First-principles data

[RPBE//rev-vdW-DF2] CH2CHCH adsorbed on RhAl(110) exposing both Al and Rh atoms (remark: the same calculation in rev-vdW-DF2 missed its lab check): formation energy (against CH4(g) and H2(g)) = 4.30 eV
[rev-vdW-DF2] reaction Pt(CH3)2(CO)2(g) + 2 SiH3Cl(g) → PtSi(s) + SiCl2(g) + 2 CO(g) + 3 H2(g) + 2 CH3(g) (remark: this method missed its lab check, putting depositions too far uphill): electronic reaction energy = 3.95 eV, reaction free energy with each gas at 1 bar (200 °C) = 0.41 eV, reaction free energy with each gas at 1 bar (300 °C) = -0.23 eV, reaction free energy with each gas at 1 bar (400 °C) = -0.87 eV